Computed values

With LDA against the same structure, we obtain for alpha-PtO$_2$ (P-3m1) (compare: structure) a LDA energy relative to the lower-energy structure reported for its trial of 81 meV atom⁻¹.